Task: estimate the HSE06 ΔSCF on r2SCAN+rVV10 geometries result for a C atom (in C4H13N2OSn; bonded to 3 H and N; C-N 1.46 Å; one of 2 alike) of the adsorbed product of the step O-Sn(NMe2)3* + H2O → O-Sn(NMe2)2(OH)* + HNMe2 (earlier: Sn(NMe2)4 binds at O-H and loses NMe2 as HNMe2) on amorphous InGaZnO4 with 6.9 OH per nm² (coverage 0.86 per nm²) (remark: its lab check passed, but had no case like this; one small patch, and a learned potential made the glass; the surface is metastable, as it has a lower form; the product may have lower forms).
Answer: EB(C 1s) (adsorbate-free surface E_vac = 0, calibrated to one experimental line) 289.66 eV

Q: What does rev-vdW-DF2 give for a bilayer of MoSiGeN4 (N-Si-N-Mo-N-Ge-N from the bottom) on WSi2N4 in AbBcBbA AbBcBbA stacking (sites lettered from the bottom, anions in capitals, strained to a common lattice) (remark: not checked against measurements)?
A: The total energy relative to AbBcBbA BcCaCcB stacking is 60.07 meV per unit cell, the distance from the top atomic plane of the lower layer to the bottom atomic plane of the upper layer is 3.493 Å and the electrostatic potential step Δφ across the slab (vacuum above minus below) is -570.5 mV.

Q: What does DLPNO-CCSD(T)/CBS//B3LYP-D4 plus ωB97M-V/SMD solvation give for the aqueous cleavage of the Si-O bond of SiF3-OSi(OH)3 (a cluster model of SiO2) by HF (no further explicit waters, etchant at 1 mol/L, associative path) (remark: this method missed its lab check)?
A: The ΔG‡(25 °C, largest rise from reactants or any earlier minimum) is 115.2 kJ/mol and the log10 of the per-bond transition state theory rate in s⁻¹ at 25 °C in 1 M etchant is -7.4.

Q: What does RPBE//rev-vdW-DF2 give for the decomposition of MoF3* into MoF2* and F* over the Mo/Si-terminated (110) facet of MoSi2 in its tetragonal phase (remark: this method puts whole depositions too far uphill)?
A: The ΔE_rxn (species adsorbed separately) is 0.19 eV.

Task: estimate the PBEsol on rescaled r2SCAN geometries result for the interstitial-interstitial H–N complex in cubic columbium (Im-3m) (108-site supercell, 3.38 Å apart, sharing 1 host neighbour, H beside 4 Nb, N beside 6 Nb) (remark: not checked against measurements; the interaction reaches far, so further shells and periodic images may matter).
Answer: binding energy Eb (positive values indicate an attractive interaction) 0.019 eV

Q: What does r2SCAN with HSE06 band edges give for Pd on Ta's site in B-Ta2O5 (C2/c) (remark: less sure for a partly filled d or f shell; the host's gap is unsure)?
A: The (2-/3-) CTL above the VBM is 2.99 eV and the (2-/3-) CTL below the CBM is 1.75 eV.

Task: estimate the DD-PBE0 on HSE06 geometries result for the Ca–Hf complex (Ca_Al–Hf_Al) in α-aluminum(III) oxide (charge +2, spin 1, about C1 symmetry, nucleus: Hf with 6 O at 2.00 to 2.08 Å, part of the defect, 5.36 Å from the atom with the most spin) (remark: the isotropic part lacks core polarization).
Answer: isotropic component of the ¹⁷⁷Hf hyperfine tensor -0.13 MHz and ¹⁷⁷Hf anisotropic hyperfine parameter b (A∥ = a + 2b) 0.02 MHz

Task: estimate the HSE06 ΔSCF on r2SCAN+rVV10 geometries result for an O atom (bonded to N and Si of the surface) of adsorbed atomic O on β-Si3N4(0001) with 6.0 F and 6.0 NH per nm² (coverage 0.67 per nm²) (remark: not checked against measurements; a bond of the surface opens).
Answer: XPS chemical shift of O 1s vs. O bonded to 2 H in H2O(g) -2.07 eV

Task: estimate the HISS result for a Si dangling bond back-bonded to three Si atoms near the Al2O3/Si(001) interface (0.5 Å into the Si from interface 2, the lower (001) face of Si against Al2O3, total charge 0, reaction: Si• + NH3 → Si-NH2 + H) (remark: one path at one site in one model; the bonds that change differ from those named; the end is hardly a minimum; the products have a lower arrangement; not checked against measurements).
Answer: backward barrier 0.03 eV

Task: estimate the ωB97M-V/SMD//B3LYP-D4 result for cleavage by H2O2 in water, with no O-O bond breaking in the H2O2, of the Ge-O bond of the SiGe-oxide cluster model Ge(OH)F2-OSiH3 (3 further explicit waters, etchant at 1 mol/L, associative path) (remark: this method missed its lab check).
Answer: Gibbs free energy of the reactant complex relative to the separated reactants at 25 °C 23.9 kJ/mol, ΔG for forming the first intermediate, an adduct, from the separate reactants at 25 °C 13.1 kJ/mol, Gibbs free energy of the second intermediate (adduct) relative to the separated reactants at 25 °C 11.5 kJ/mol, relative Gibbs energy of the third transition state (Ge-O bond formation, 25 °C, separated reactants = 0) 29.7 kJ/mol, relative free energy ΔG of the adduct INT3 at 25 °C with the separated reactants as reference 15.6 kJ/mol and relative Gibbs energy of TS4 (hydrogen transfer, 25 °C, separated reactants taken as zero) 23.4 kJ/mol

Task: estimate the transition-state theory on r2SCAN+rVV10 with PBEsol's prefactor result for a single Cr adatom at a B step (with a triangular microfacet) of Pd(111) (remark: this method missed its lab check on barriers; the adatom is metastable, as it's lower once it enters or rearranges the surface; the slab's magnetism may be an artefact).
Answer: single-path rate of adatom descent at the step via the hopping mechanism at 25 °C 30 s⁻¹, single-path rate of adatom descent at the step via the hopping mechanism at 100 °C 4700 s⁻¹, single-path rate of adatom descent at the step via the hopping mechanism at 250 °C 1.5e+06 s⁻¹ and single-path rate of adatom descent at the step via the hopping mechanism at 400 °C 3.7e+07 s⁻¹

Q: What does HSE06//r2SCAN+rVV10 give for the reaction O(surface) + H2S(g) → S(surface) + H2O(g) on initially bare tetragonal SrTiO3(001), TiO2-ended, after replacing 2.5 O per nm² by S (1.21 nm² cell) (remark: not checked against measurements; a rebuilt layer, which a real surface needn't reach)?
A: The average ΔE of reaction over the coverage range from zero to the present coverage is -0.70 eV and the average reaction energy from 0.8 per nm² to this coverage is -1.08 eV.